Simulation summary

When a (1 1 1)-oriented FeAl3 surface [#136] (terminated by half a layer of Al over Al) is calculated with r²SCAN, the calculated electronic band gap of the surface is 0.00 eV.

When the (001) surface of MnFeAl2 [I4/mmm] (ending in MnFe over 2 Al) is calculated with r²SCAN, the work function is 4.13 eV.

We ran r2SCAN with HSE06 band edges on P on Zn's site in Mg2ZnP2 [P3m1] (in the growth that favours it most) and found that its formation energy with the Fermi level at midgap is 2.39 eV.

When a Mg antisite on the vanadium site (Mg_V) in brannerite-type MgV2O6 [#12] is calculated with r2SCAN with HSE06 band edges, the unpaired electron count at charge +3 is 0.00, the unpaired electron count at charge +2 is 1, the unpaired electron count at charge +1 is 0.00, the unpaired electron count at charge 0 is 1, the unpaired electron count at charge -1 is 0.00 and the unpaired electron count at charge -2 is 1.